DFT results

Zn3(AsO4)2 in C2/c
functional: DFT-r2SCAN
average Bader volume per Zn atom: 10.9 Å3
average Bader volume per As atom: 7.7 Å3
average Bader volume per O atom: 15.6 Å3

KLiCrO4 in Pna2_1
functional: DFT-r2SCAN
average Bader volume per K atom: 19.9 Å3
average Bader volume per Li atom: 3.1 Å3
average Bader volume per Cr atom: 7.2 Å3
average Bader volume per O atom: 18.2 Å3

Ba10Al3Ge7 in P6_3/mcm
functional: DFT-r2SCAN
average Bader volume per Ba atom: 32.1 Å3
average Bader volume per Al atom: 17.7 Å3
average Bader volume per Ge atom: 44.6 Å3

K2LiIrF6 in Fm-3m
functional: DFT-r2SCAN
average Bader volume per K atom: 17.4 Å3
average Bader volume per Li atom: 2.9 Å3
average Bader volume per Ir atom: 13.3 Å3
average Bader volume per F atom: 13.3 Å3

YMg3Pt in P2_1/m
functional: DFT-r2SCAN
average Bader volume per Y atom: 17.7 Å3
average Bader volume per Mg atom: 15.6 Å3
average Bader volume per Pt atom: 46.5 Å3

HfZrTiIr in Imm2
functional: DFT-r2SCAN
average Bader volume per Hf atom: 16.6 Å3
average Bader volume per Zr atom: 16.7 Å3
average Bader volume per Ti atom: 13.2 Å3
average Bader volume per Ir atom: 27.1 Å3

Sc2MgHf in R3m
functional: DFT-r2SCAN
average Bader volume per Sc atom: 17.6 Å3
average Bader volume per Mg atom: 26.7 Å3
average Bader volume per Hf atom: 33.2 Å3

MnPt5Zn6 in Cmmm
functional: DFT-r2SCAN
average Bader volume per Mn atom: 11.4 Å3
average Bader volume per Pt atom: 18.9 Å3
average Bader volume per Zn atom: 10.8 Å3

RhSbBr6 in C2
functional: r²SCAN+rVV10
average Bader volume per Rh atom: 14.6 Å3
average Bader volume per Sb atom: 20.4 Å3
average Bader volume per Br atom: 34.0 Å3

C5H10Cl2O2 in Cc
functional: r²SCAN+rVV10
average Bader volume per C atom: 7.4 Å3
average Bader volume per H atom: 5.4 Å3
average Bader volume per O atom: 15.4 Å3
average Bader volume per Cl atom: 29.6 Å3

HfZrSbAs in P63mc
functional: DFT-r2SCAN
average Bader volume per Hf atom: 15.0 Å3
average Bader volume per Zr atom: 15.3 Å3
average Bader volume per Sb atom: 31.9 Å3
average Bader volume per As atom: 25.9 Å3

SrLaAu3 in Cmcm
functional: DFT-r2SCAN
average Bader volume per Sr atom: 19.6 Å3
average Bader volume per La atom: 23.1 Å3
average Bader volume per Au atom: 30.6 Å3